First-principles data

Compound & Space group & System & Theory & Remark & Result \\
\hline
clean molybdenum (110) surface & - & methoxytrimethylsilane adsorbed, supercell area of 1.12 nm² & rev-vdW-DF2//r2SCAN+rVV10 & this method missed its lab check on desorption & molecular adsorption energy (negative if bound) -0.85 eV \\
Ge(111) surface with each topmost Ge atom bonded to one H atom & - & etch step (*Ge)3GeH + H2O(g) + H2O(g) → (*Ge)3Ge(OH) + H2(g) + H2O(g) (H2O replacing H, with a second H2O as the proton's relay), in-plane cell area of 1.25 nm² & HSE06-D3(BJ)//r2SCAN+rVV10 & its k-points omit Γ, so the gap may be too wide & calculated thin-slab bandgap (before the etch step, surface states included) 1.82 eV; highest occupied orbital energy of the initial slab on the absolute vacuum scale -4.88 eV; lowest unoccupied level of the slab relative to the vacuum level before reaction -3.06 eV; calculated band gap of the thin slab at the transition state, including surface states 1.78 eV; calculated thin-slab E_gap incl. surface states after reaction and desorption of any volatile product 1.82 eV; highest occupied energy level of the slab relative to vacuum after the reaction step and removal of any gaseous product -4.94 eV \\
S_Mo substitutional defect at the (114) symmetric [1-10]-tilt grain boundary in C11b MoSi2 & - & Γ = 1/0.81 atoms/nm² & PBEsol & not checked against measurements; the fracture surfaces are metastable & Rice-Wang change in cleavage work per impurity atom (negative when embrittling), impurity at its minimum-energy site on either cleaved surface -4.18 eV \\
hydrogenated amorphous silicon nitride (SiN:H) with 20% H (modelled as Si44N62H26) & - & one H2 molecule, at one cell's bottleneck, in a ring of 10 Si and 10 N atoms, centred 1.68 Å from the nearest atom of the undisturbed glass, closest contact H to H 1.94 Å & r2SCAN on r2SCAN+rVV10 geometries & not checked against measurements; the glass is a bond-switching model & permeation barrier (highest point on the lowest-barrier path through the glass, relative to the free gas) 0.54 eV; activation energy for diffusion, from the most stable site to the top of the easiest path through the glass 0.60 eV \\
Ir_4 on β-Si3N4(10-10) (4.5 NH2 nm⁻² and 4.5 NH nm⁻²) & - & lowest-energy structure found, unreacted with the surface & rev-vdW-DF2 & the same calculation in r2SCAN+rVV10 missed its lab check; may include a change of the surface itself; an atom lies within the surface; rests on an intact structure that is metastable against reacting with the surface & E_f/atom, referenced to the bulk metal 2.94 eV; average binding energy per atom of the supported cluster, free-atom reference (positive = bound) 4.77 eV; fragmentation energy into adsorbed clusters of 2 and 2 atoms 3.92 eV \\
a-InGaO (In:Ga = 1:2) & - & In atom (neighbours O at 2.01, 2.03, 2.05, 2.27 and 2.31 Å; nearest metal Ga at 3.00 Å; 5.1 Å from the defect) at an O vacancy (charge +1; the missing O was bonded to 3 Ga; nearest metals Ga at 1.8 Å, Ga at 2.0 Å, Ga at 2.2 Å, In at 3.3 Å and Ga at 3.4 Å) & LAK on r2SCAN geometries & not checked against measurements; a learned potential made the glass; the isotropic part lacks core polarization; this form is never the stable one in HSE06 & isotropic part of the ¹¹⁵In hyperfine tensor 40.9 MHz; smallest-magnitude principal value of the ¹¹⁵In hyperfine tensor 38.4 MHz; second-strongest principal hyperfine coupling to the indium-115 nucleus 38.7 MHz; principal value of A(¹¹⁵In) with the largest magnitude 45.7 MHz \\
HfZrO4 (hafnium zirconate) & Pc & N_i center, polar orthorhombic phase, Hf and Zr in alternate (001) planes, charge -2, spin 1/2, about C1 symmetry, nucleus: Zr with 1 N at 2.11 Å and 7 O at 2.14 to 2.61 Å, 2.11 Å from the atom with the most spin & HSE06 & this charge is never the stable one; the isotropic part is numerically unsure by about 3 MHz; the isotropic part lacks core polarization & isotropic hyperfine parameter a for zirconium-91 13.1 MHz \\
α-gallium mononitride & - & Co_Ga center, q = -1, 3 unpaired e⁻, directional avg., excl. free-carrier scattering & r2SCAN + T-matrix and Boltzmann transport & this method missed its lab check on dopants that give free carriers; the defect's scattering is probably a little low; leaves out scattering by the defect's spin or reorientation & κ_lat(300 K) at a defect concentration of 1×10¹⁷ cm⁻³ 240 W/m·K; lattice thermal conductivity (LTC) with 1 × 10^18 defects/cm^3 at T = 300 K 240 W/m·K; phononic thermal conductivity at 300 K with 1 × 10¹⁹ defects per cubic centimetre 233 W/m·K; phononic thermal conductivity at 300 K with 1 × 10²⁰ defects per cubic centimeter 189 W/m·K; lattice part of the thermal conductivity at 300 K with 1 × 10²¹ defects per cm³ 95.6 W/m·K \\